Computed values

[r2SCAN+U] La2BiNiO6 (P2_1/c): total DOS at the Fermi energy calculated with SOC = 0.08 per eV per atom
[r2SCAN+U] ZnCo(HPO3)2·5H2O (P-1): opposite-spin valence band edge below the VBM = 0.46 eV, onset of opposite-spin states above the bottom of the conduction band = 0.96 eV
[r2SCAN meta-GGA] MnGa2Se4 (I-4): band center ε_4p − E_VBM of occupied Se states = -2.36 eV
[r2SCAN meta-GGA] CuScSnSeS2 (Cmcm): calculated minimum vertical gap between the valence and conduction bands = 1.34 eV, calculated Eg^SOC = 0.78 eV